Simulation summary

| Crystal | Case | Theory | Remark | log10 of the uptake rate on Ru(0001) over that on hydroxylated cristobalite at 250 °C | log10 of the uptake rate on Ru(0001) over that on hydroxylated cristobalite at 350 °C |
|---|---|---|---|---|---|
| bare Ru(0001) versus α-cristobalite SiO2(101) with 4.9 single silanols per nm² | initial uptake of bis(cyclopentadienyl)ruthenium with no inhibitor, precursor at 10 Pa | transition-state theory on r2SCAN+rVV10 (no better than guessing on published processes) | this method missed its lab check on sticking probabilities; first steps on ideal surfaces, not a film's selectivity; this approach missed its lab check on selectivity; uptake on Ru(0001) may be too high | 20.2 | 16.8 |